DFT results

When nickel substituting for magnesium (Ni_{Mg}) in MgO (charge -1, spin 1/2, about D2h symmetry, nucleus: Ni with 6 O at 2.15 to 2.26 Å, part of the defect and with the most spin) is calculated with DD-PBE0 on HSE06 geometries (remark: transition-metal guests' couplings missed their lab check; much of the isotropic part may be the PAW potential's error; the orbital term is left out, and may be large), the isotropic component of the nickel-61 hyperfine tensor is 69.1 MHz.